transition-state theory on HSE06-D3(BJ)//r2SCAN+rVV10 predicts that the etch step *AlF + *O + HF(g) + HF(g) → *AlF-F + *O-H + HF(g) (HF splitting its H-F bond over AlF and O, with a second HF as the proton's relay) on amorphous Al2O3 with 7.2 F per nm² (at a site with one Al that starts bonded to F at 1.78, O at 1.80, O at 1.88, O at 1.88 and O at 1.88 Å, 1.11 nm² cell) (remark: not checked against measurements; a higher saddle may lie on the way; a lower path may exist; one patch of a glass that a learned potential made; one site of one small amorphous model; the products lie above the transition state; the surface is metastable, as it has a lower form) has a log10 of the rate constant of crossing the barrier in s⁻¹ (from the adsorbed state, 25 °C) of 3.1, a log10 of the rate constant of crossing the barrier in s⁻¹ (from the adsorbed state, 250 °C) of 7.2 and a log10 of the rate constant of crossing the barrier in s⁻¹ (from the adsorbed state, 600 °C) of 9.4.
transition-state theory on HSE06-D3(BJ)//r2SCAN+rVV10 with a ωB97M-V cluster correction predicts that the etch step (*O)SiF3 + HBr(g) → *OH + SiBrF3(g) (HBr breaking the last Si-O back bond; once the site has reacted with 2 HF) on α-cristobalite SiO2(101) with 4.9 single silanols per nm² (1.63 nm² cell) (remark: r2SCAN+rVV10 missed its lab check on barriers; a higher saddle may lie on the way; the saddle covers only a later part of the step) has a log10 of the rate constant of crossing the barrier in s⁻¹ (from the adsorbed state, 25 °C) of -9.3 and a log10 of the rate constant of crossing the barrier in s⁻¹ (from the adsorbed state, 250 °C) of 0.3.
transition-state theory on rev-vdW-DF2//r2SCAN+rVV10 predicts that the reaction GeH3* + H* → GeH2* + H2(g) (elimination from an adsorbed fragment; the group's H leaves with the other site's H) at two bonded surface atoms (Ge-GeH3 and Ge-H) on otherwise H-covered Ge(110) (1.36 nm² cell) (remark: not checked against measurements) has a log10 of the rate constant of crossing the barrier in s⁻¹ (300 °C) of -0.1, a log10 of the rate constant of crossing the barrier in s⁻¹ (400 °C) of 1.9 and a log10 of the rate constant of crossing the barrier in s⁻¹ (500 °C) of 3.3.
transition-state theory on r2SCAN+rVV10 gives the reaction O-H* + SiH3(NiPr2) → O-SiH3* + HNiPr2 (first ligand exchange) on hydroxylated cubic bixbyite Y2O3(111) with 3.1 bridging OH groups per nm² (1.94 nm² slab cell) (remark: this method missed its lab check on barriers; a higher saddle may lie on the way; the products lie above the transition state) a log10 of the rate constant of crossing the barrier in s⁻¹ (from the adsorbed state, 100 °C) of 0.6, a log10 of the rate constant of crossing the barrier in s⁻¹ (from the adsorbed state, 200 °C) of 3.1, a log10 of the rate constant of crossing the barrier in s⁻¹ (from the adsorbed state, 300 °C) of 4.7 and a log10 of the rate constant of crossing the barrier in s⁻¹ (from the adsorbed state, 400 °C) of 5.9.
transition-state theory on r2SCAN+rVV10 predicts that the reaction N-AlH2(NEtMe2)* + NH3 → N-AlH(NH2)(NEtMe2)* + H2 (co-reactant's ligand exchange; following N-H* + AlH3(NEtMe2) → N-AlH2(NEtMe2)* + H2; the grafted Al is bonded to one N and two NH2 of the surface) on (10-10) surface of AlN with one NH2 group on each outermost aluminum atom and one hydrogen atom on each outermost nitrogen atom (periodic cell with a 0.93 nm² cross section) (remark: this method missed its lab check on barriers; a ligand had already left the adsorbed group, unlike in the equation; the reference surface relaxed to a lower form; the starting fragment isn't quite the equation's) has a log10 of the rate constant of crossing the barrier in s⁻¹ (from the adsorbed state, 300 °C) of 6.4 and a log10 of the rate constant of crossing the barrier in s⁻¹ (from the adsorbed state, 400 °C) of 7.2.
transition-state theory on rev-vdW-DF2//r2SCAN+rVV10 gives the reaction OH* + H* → H2O(g) (recombinative desorption) at two neighbouring top atoms (In-OH and In-H) on InN(0001) with H background coverage around the reaction site (θ_H = 0.75 ML, cell area 1.30 nm²) (remark: r2SCAN+rVV10 missed its lab check on barriers; the surface rearranged as it relaxed) a log10 of the rate constant of crossing the barrier in s⁻¹ (400 °C) of 6.3, a log10 of the rate constant of crossing the barrier in s⁻¹ (550 °C) of 7.6 and a log10 of the rate constant of crossing the barrier in s⁻¹ (700 °C) of 8.6.
transition-state theory on r2SCAN+rVV10 predicts that the reaction Ga(C2H5)3(g) + H* → Ga(C2H5)2* + C2H6(g) (exchange with a surface group; the molecule's C atom bonds to the surface group's H atom, and the rest of the molecule stays on the surface) at a surface P atom on H-covered In0.5Ga0.5P(001)-2×2 (one H on each dimer, 1.28 nm² cell) (remark: not checked against measurements; one random arrangement of the alloy) has a log10 of the rate constant of crossing the barrier in s⁻¹ (from the adsorbed state, 400 °C) of 6.0, a log10 of the rate constant of crossing the barrier in s⁻¹ (from the adsorbed state, 550 °C) of 7.2 and a log10 of the rate constant of crossing the barrier in s⁻¹ (from the adsorbed state, 700 °C) of 8.1.
transition-state theory on RPBE//r2SCAN+rVV10 gives the reaction H* + H* → H2(g) (recombinative desorption) at two bonded surface atoms (In-H and As-H) on otherwise bare InAs(110) (1.57 nm² slab cell) (remark: r2SCAN+rVV10 missed its lab check on barriers) a log10 of the rate constant of crossing the barrier in s⁻¹ (400 °C) of 4.3, a log10 of the rate constant of crossing the barrier in s⁻¹ (550 °C) of 5.9 and a log10 of the rate constant of crossing the barrier in s⁻¹ (700 °C) of 7.0.